{"compound": "tetragonal Ir2Pt", "space_group": "I4/mmm, No. 139", "method": "HSE06", "density of electronic states g(E) within roughly 0.2 eV on either side of the Fermi level [states/eV per atom]": 0.908, "mean carrier speed at the Fermi energy [10⁵ m/s]": 5.995}
{"compound": "tetragonal Al2Ru5Ta2Ti", "space_group": "P4/mmm, No. 123", "system": "(110) surface, 8.7 Å slab", "method": "HSE06", "density of electronic states g(E) within roughly 0.2 eV on either side of the Fermi level [states/eV per atom]": 0.476}
{"compound": "orthorhombic Ca2CdPt2", "space_group": "Immm, No. 71", "system": "(010) surface, 5.8 Å slab", "method": "BEEF-vdW", "density of electronic states g(E) within roughly 0.2 eV on either side of the Fermi level [states/eV per atom]": 0.375}
{"compound": "rhombohedral NiSi2Sr", "space_group": "R-3m, No. 166", "system": "(10-10) surface, 5.6 Å slab", "method": "r2SCAN", "remark": "doubtful", "density of electronic states g(E) within roughly 0.2 eV on either side of the Fermi level [states/eV per atom]": 0.388}
{"compound": "rhombohedral AgAu3Zn4", "space_group": "R-3m, No. 166", "system": "(11-20) surface, 11.0 Å slab", "method": "WC", "remark": "doubtful", "density of electronic states g(E) within roughly 0.2 eV on either side of the Fermi level [states/eV per atom]": 0.324}
{"compound": "monoclinic C3N2Zr8", "space_group": "C2/m, No. 12", "system": "(110) surface, 5.6 Å slab", "method": "r2SCAN", "density of electronic states g(E) within roughly 0.2 eV on either side of the Fermi level [states/eV per atom]": 0.882}
{"compound": "hexagonal Fe3Mn", "space_group": "P6_3/mmc, No. 194", "system": "(0001) surface, 9.7 Å slab", "method": "TM", "remark": "doubtful", "density of electronic states g(E) within roughly 0.2 eV on either side of the Fermi level [states/eV per atom]": 0.970, "DOS spin polarization near EF [%]": -63.24}
{"compound": "L12 Rh3Ta", "space_group": "Pm-3m, No. 221", "system": "(111) surface, 13.3 Å slab", "method": "r2SCAN+D3(BJ)", "density of electronic states g(E) within roughly 0.2 eV on either side of the Fermi level [states/eV per atom]": 0.746}
{"compound": "trigonal IrLiMnO6", "space_group": "P312, No. 149", "method": "PBEsol", "remark": "doubtful", "density of electronic states g(E) within roughly 0.2 eV on either side of the Fermi level [states/eV per atom]": 0.506, "DOS spin polarization near EF [%]": -48.57, "Voigt–Reuss–Hill shear modulus [GPa]": 37.88, "Hill-averaged Young's modulus [GPa]": 95.74, "elastic stiffness c11 [GPa]": 211.5, "elastic stiffness c12 [GPa]": 97.05}
{"compound": "WReS4", "space_group": "Pmmn", "system": "sheet, 3 layers", "method": "vdW-DF-cx", "density of electronic states g(E) within roughly 0.2 eV on either side of the Fermi level [states/eV per atom]": 0.481}
{"compound": "cubic Nb4SbSe8", "space_group": "F-43m, No. 216", "system": "(001) surface, 15.8 Å slab", "method": "r2SCAN", "density of electronic states g(E) within roughly 0.2 eV on either side of the Fermi level [states/eV per atom]": 0.427}
{"compound": "cubic Mn3Pt", "space_group": "Pm-3m, No. 221", "system": "(311) surface, 6.5 Å slab", "method": "HSE06", "remark": "doubtful: the result may owe much to the strain of another method's geometry", "density of electronic states g(E) within roughly 0.2 eV on either side of the Fermi level [states/eV per atom]": 0.329, "DOS spin polarization near EF [%]": -21.32, "maximum site-projected spin moment [μB]": 4.388}
{"compound": "cubic Al2CuPd", "space_group": "Fm-3m, No. 225", "system": "(110) surface, 8.5 Å slab", "method": "HSE06", "remark": "doubtful", "density of electronic states g(E) within roughly 0.2 eV on either side of the Fermi level [states/eV per atom]": 0.334}
{"compound": "trigonal AgAl2Au2Mg", "space_group": "P-3m1, No. 164", "system": "(10-10) surface, 15.5 Å slab", "method": "N12", "density of electronic states g(E) within roughly 0.2 eV on either side of the Fermi level [states/eV per atom]": 0.351}
{"compound": "AlCoCu2", "system": "thin (11-20)-oriented layer, approx. thickness 8 Å, Sn instead of the outermost Al", "method": "HSE06", "density of electronic states g(E) within roughly 0.2 eV on either side of the Fermi level [states/eV per atom]": 0.276, "DOS spin polarization near EF [%]": -0.63, "maximum site-projected spin moment [μB]": 1.919}
{"compound": "tetragonal ordered Hf0.5Zr0.5NbSi", "space_group": "I4mm, No. 107", "system": "(100) surface, 3.8 Å slab", "method": "r2SCAN", "density of electronic states g(E) within roughly 0.2 eV on either side of the Fermi level [states/eV per atom]": 1.303}
{"compound": "B2LaRu2", "system": "thin (010)-oriented layer, ~9 Å thick", "method": "HSE06", "density of electronic states g(E) within roughly 0.2 eV on either side of the Fermi level [states/eV per atom]": 0.354}
{"compound": "monoclinic C3O2Ti6", "space_group": "C2/m, No. 12", "system": "(110) surface, 8.7 Å slab", "method": "HSE06", "density of electronic states g(E) within roughly 0.2 eV on either side of the Fermi level [states/eV per atom]": 0.239}
{"compound": "tetragonal C5Ta4W", "space_group": "I4/mmm, No. 139", "system": "(110) surface, 8.8 Å slab", "method": "PBEsol", "density of electronic states g(E) within roughly 0.2 eV on either side of the Fermi level [states/eV per atom]": 0.410}
{"compound": "tetragonal InY2Zn", "space_group": "P4/mmm, No. 123", "system": "(110) surface, 10.1 Å slab", "method": "HSE06", "density of electronic states g(E) within roughly 0.2 eV on either side of the Fermi level [states/eV per atom]": 0.697}
{"compound": "hexagonal In5PtY3", "space_group": "P-62m, No. 189", "method": "r2SCAN", "density of electronic states g(E) within roughly 0.2 eV on either side of the Fermi level [states/eV per atom]": 0.266}
{"compound": "tetragonal Au4GeSr5", "space_group": "P4/mmm, No. 123", "method": "r2SCAN", "density of electronic states g(E) within roughly 0.2 eV on either side of the Fermi level [states/eV per atom]": 0.622}
{"compound": "monoclinic CoSc5", "space_group": "C2/m, No. 12", "method": "r2SCAN", "density of electronic states g(E) within roughly 0.2 eV on either side of the Fermi level [states/eV per atom]": 1.199}
{"compound": "monoclinic Hf2N4Sc3", "space_group": "C2/m, No. 12", "system": "(001) surface, 6.7 Å slab", "method": "HISS", "density of electronic states g(E) within roughly 0.2 eV on either side of the Fermi level [states/eV per atom]": 0.355}
{"compound": "BaZn2Bi2", "space_group": "I4/mmm", "system": "(100) surface, 5.0 Å film", "method": "r2SCAN", "density of electronic states g(E) within roughly 0.2 eV on either side of the Fermi level [states/eV per atom]": 0.633}
{"compound": "trigonal BHf4In2N", "space_group": "P-3m1, No. 164", "system": "(10-10) surface, 14.4 Å slab", "method": "r2SCAN", "density of electronic states g(E) within roughly 0.2 eV on either side of the Fermi level [states/eV per atom]": 0.502}
{"compound": "LaZr2Ir2", "space_group": "I4/mmm", "system": "(100) surface, 9.0 Å film", "method": "r2SCAN", "density of electronic states g(E) within roughly 0.2 eV on either side of the Fermi level [states/eV per atom]": 1.192}
{"compound": "rhombohedral Al2Co2Cu3", "space_group": "R3m, No. 160", "system": "(11-20) surface, 3.9 Å slab", "method": "r2SCAN", "density of electronic states g(E) within roughly 0.2 eV on either side of the Fermi level [states/eV per atom]": 0.492, "DOS spin polarization near EF [%]": -14.46, "maximum site-projected spin moment [μB]": 2.080}
{"compound": "Ni4Pd", "system": "thin (110)-oriented layer, t_film ≈ 9 Å, surface ∥ parent {100}_cubic, outermost Pd → Au", "method": "r2SCAN", "density of electronic states g(E) within roughly 0.2 eV on either side of the Fermi level [states/eV per atom]": 1.193, "DOS spin polarization near EF [%]": -75.45, "maximum site-projected spin moment [μB]": 0.790}
{"compound": "ScPdAuZn", "space_group": "F-43m", "system": "(110) surface, 9.0 Å film", "method": "PBEsol", "remark": "doubtful: the k-mesh, or the interpolation on it, may be too coarse", "density of electronic states g(E) within roughly 0.2 eV on either side of the Fermi level [states/eV per atom]": 0.499}
{"compound": "hexagonal Sc2Se", "space_group": "P6_3/mmc, No. 194", "system": "(10-11) surface, 8.9 Å slab", "method": "HSE12s", "density of electronic states g(E) within roughly 0.2 eV on either side of the Fermi level [states/eV per atom]": 0.739}
{"compound": "Zr3Ir2PdAl3", "system": "(10-10) film, about 12 Å thick (on the ordered crystal's own axes), with Ta for the outermost Zr", "method": "r2SCAN", "density of electronic states g(E) within roughly 0.2 eV on either side of the Fermi level [states/eV per atom]": 0.603}